Simulation summary

## Si (silicon), Na(i) defect
HSE results
distance from the Na atom to its nearest neighbour, Si (charge +1): 2.48 Å